PBEsol+DMFT run on Fe2Nb2O7 (C2/m), (010) surface, 4.0 Å film finished: largest long-lived d-shell local moment in the paramagnetic state = 3.825 μB, largest equal-time local magnetic moment of any d shell = 3.853 μB
PBEsol+DMFT run on Mn3ZnF8 (C222, orthorhombic) (remark: not the ground state) finished: largest long-lived d-shell local moment in the paramagnetic state = 4.925 μB, largest equal-time local magnetic moment of any d shell = 4.932 μB
PBEsol+DMFT run on Rh4CoGa5 (P4/mmm, tetragonal) finished: largest long-lived d-shell local moment in the paramagnetic state = 0.324 μB, largest equal-time local magnetic moment of any d shell = 1.408 μB, mass enhancement m*/m = 1.353
PBEsol+DMFT run on wolframite-type ScTaO4, Cr replacing Sc (Cr_Sc), 1 out of 4 finished: largest long-lived d-shell local moment in the paramagnetic state = 2.945 μB, largest equal-time local magnetic moment of any d shell = 3.077 μB
PBEsol+DMFT run on Rh8Pd (I4/mmm, tetragonal) finished: largest long-lived d-shell local moment in the paramagnetic state = 0.157 μB, largest equal-time local magnetic moment of any d shell = 1.326 μB, mass enhancement m*/m = 1.243
PBEsol+DMFT run on H2CuSe2O6 (P21/c, monoclinic) (remark: not the ground state) finished: largest long-lived d-shell local moment in the paramagnetic state = 0.921 μB, largest equal-time local magnetic moment of any d shell = 0.969 μB
PBEsol+DMFT run on TiPtSTe3 (P3m1, trigonal) finished: largest long-lived d-shell local moment in the paramagnetic state = 0.322 μB, largest equal-time local magnetic moment of any d shell = 1.509 μB
PBEsol+DMFT run on V3Mn2Co(110) surface (P4/mmm, tetragonal), 4.0 Å thick finished: largest long-lived d-shell local moment in the paramagnetic state = 0.253 μB, largest equal-time local magnetic moment of any d shell = 2.010 μB, mass enhancement m*/m = 1.336
PBEsol+DMFT run on Fe3Ge (Fm-3m) finished: largest long-lived d-shell local moment in the paramagnetic state = 2.351 μB, largest equal-time local magnetic moment of any d shell = 2.607 μB
PBEsol+DMFT run on Sn2NiF6(10-10) surface (P-3, trigonal), 20.3 Å thick finished: largest long-lived d-shell local moment in the paramagnetic state = 1.935 μB, largest equal-time local magnetic moment of any d shell = 1.952 μB
PBEsol+DMFT run on LaCo (P63/mmc, hexagonal) finished: largest long-lived d-shell local moment in the paramagnetic state = 0.439 μB, largest equal-time local magnetic moment of any d shell = 1.472 μB
PBEsol+DMFT run on IrNi5 (P-62m), (10-10) surface, 3.8 Å film finished: largest long-lived d-shell local moment in the paramagnetic state = 0.632 μB, largest equal-time local magnetic moment of any d shell = 1.060 μB, mass enhancement m*/m = 3.037
PBEsol+DMFT run on ZrPd2O6 (P-31m) finished: largest long-lived d-shell local moment in the paramagnetic state = 0.000 μB, largest equal-time local magnetic moment of any d shell = 1.100 μB
PBEsol+DMFT run on Sr2CoCuP2 (P-6m2), neutral P-on-Cu antisite, 24-atom cell finished: largest long-lived d-shell local moment in the paramagnetic state = 0.827 μB, largest equal-time local magnetic moment of any d shell = 1.522 μB
PBEsol+DMFT run on TiTaWAl (P4mm) finished: largest long-lived d-shell local moment in the paramagnetic state = 0.051 μB, largest equal-time local magnetic moment of any d shell = 1.607 μB, mass enhancement m*/m = 1.043
PBEsol+DMFT run on Fe2CoGa (P4/mmm, tetragonal) finished: largest long-lived d-shell local moment in the paramagnetic state = 2.030 μB, largest equal-time local magnetic moment of any d shell = 2.441 μB